DFT results

PBE gives the (100) surface of Hf2Ag in I4/mmm (4.8 Å film) a work function φ of 3.7 eV.
LDA predicts that a (110)-oriented zinc blende SiGe surface (4.0 Å film, hydrogen-capped) has an electron affinity of 3.1 eV.
PBEsol gives a (11-20)-oriented NiPtRu2 surface in P3m1 (4.0 Å film) a work function φ of 4.8 eV.
LDA gives a neutral C vacancy defect (site 1 of 3) in Ge2SiC3 in Cm (36-atom cell, from the pure elements) (remark: doubtful: it includes the strain energy of another functional's geometry) an E_f of 2.0 eV.